Computed values

Q: What does r²SCAN give for hafnium vanadium nickel germanide (HfVNi2Ge2) (Pmm2) (1:1 superlattice)?
A: The mean nearest-neighbour (NN) distance of hafnium for a coordination number of 14 is 2.842 Å.